| Crystal | Space group | Method | Remark | Energy of mixing from Po2As2Se and Po2Bi2Se in the R-3m structure [meV/atom] |
|---|---|---|---|---|
| Po6Bi2As4Se3 | C2/m | SCAN+rVV10 | doubtful: it includes the strain energy of another functional's geometry | 28.70 |